Simulation summary

PET-OMat-S (machine-learned potential) predicts that the (110) AgCuAu2Sn2 surface (No. 67) (5.3 Å thin film) has a surface energy γ of 0.50 J m⁻².

DFT-LDA gives the (100) La3Fe2B2N3 surface (No. 139) (7.3 Å thin film) (remark: doubtful: it includes the strain energy of another functional's geometry) a surface energy γ of 1.73 J m⁻².

rVV10 predicts that a (010) slab of Al2O3 (aluminum oxide) (No. 14) (12.0 Å thin film) (remark: doubtful: it includes the strain energy of another functional's geometry) has a surface energy γ of 1.47 J m⁻². As measured, Al2O3 (phase not stated) has a mean surface energy of 0.905 J/m² (polycrystal).

GGA-PBEsol predicts that the (100) LiCl2 surface (No. 2) (10.5 Å thin film) has a surface energy γ of 0.13 J m⁻².

PET-OMat-S (machine-learned potential) predicts that the (111) L12 PtNi3 surface (6.2 Å thin film) has a surface energy γ of 1.85 J m⁻².

GGA-PBEsol predicts that the (110) surface of Au5Zn2Al2 (C2/m) (8.2 Å film) has a surface energy γ of 1.10 J m⁻².

PET-MAD-S 1.6+D3(BJ) (machine-learned potential) predicts that the (010) ordered Cd0.25Zn0.75S0.75Te0.25 surface (No. 8) (5.9 Å thin film) has a surface energy γ of 0.44 J m⁻².

r2SCAN meta-GGA predicts that the (110) Ta3MoN4 surface (No. 10) (12.5 Å thin film) has a surface energy γ of 2.33 J m⁻².

GGA-PBEsol gives a (010) slab of Sc2Te3 (scandium(III) telluride) (No. 11) (6.1 Å thin film) a surface energy γ of 0.71 J m⁻².

HSE06 hybrid DFT gives the (11-20) Mg4Ag3Sn surface (No. 166) (11.8 Å thin film) (remark: doubtful: it includes the strain energy of another functional's geometry) a surface energy γ of 0.69 J m⁻².

HSE06 hybrid DFT gives the (010) Y2FeIrGa4 surface (No. 38) (8.4 Å thin film) (remark: not the ground state; doubtful: it includes the strain energy of another functional's geometry) a surface energy γ of 1.45 J m⁻².

HSE06 hybrid DFT predicts that the (101) Rb2TeAt6 surface (No. 87) (6.7 Å thin film) has a surface energy γ of 0.04 J m⁻².

TM gives the (110) L10 CoNi surface (No. 123) (5.1 Å thin film) (remark: doubtful: it includes the strain energy of another functional's geometry) a surface energy γ of 3.05 J m⁻².

GGA-PBEsol gives the (110) Ti5WCo4 surface (No. 123) (6.4 Å thin film) a surface energy γ of 2.31 J m⁻².

PBEsol+SOC gives the (110) MnFe2Ge surface (No. 216) (4.0 Å thin film) a surface energy γ of 2.02 J m⁻².

r2SCAN meta-GGA predicts that the (010) Ba2PtAs2 surface (No. 12) (6.4 Å thin film) has a surface energy γ of 0.77 J m⁻².

r2SCAN+SOC predicts that the (100) BaAu2GaAl surface (No. 129) (9.2 Å thin film) (remark: doubtful: it includes the strain energy of another functional's geometry) has a surface energy γ of 0.79 J m⁻².

rMS-RPBEl predicts that the (001) Pd3Se4 surface (No. 12) (11.1 Å thin film) (remark: doubtful: it includes the strain energy of another functional's geometry) has a surface energy γ of 0.74 J m⁻².

HSE06 hybrid DFT predicts that the (110) ScZr5Ru4 surface (No. 123) (9.2 Å thin film) (remark: doubtful: it includes the strain energy of another functional's geometry) has a surface energy γ of 1.94 J m⁻².

MACE-MPA-0 (machine-learned potential) predicts that the (110) TiNb surface (No. 221) (18.2 Å thin film) has a surface energy γ of 1.63 J m⁻².

HSE12 gives the (101) Ag3Cu2 surface (No. 129) (5.6 Å thin film) (remark: doubtful: it includes the strain energy of another functional's geometry) a surface energy γ of 0.99 J m⁻².

r2SCAN meta-GGA gives the (001) Y2Pt6Al surface (No. 12) (6.0 Å thin film) a surface energy γ of 0.94 J m⁻².

r2SCAN meta-GGA gives the (100) YFe2Ge2 surface (No. 139) (5.9 Å thin film) (remark: doubtful: it includes the strain energy of another functional's geometry) a surface energy γ of 1.55 J m⁻².

DFT-LDA predicts that the (110) surface of InNiSb (F-43m) (8.7 Å film) has a surface energy γ of 0.92 J m⁻².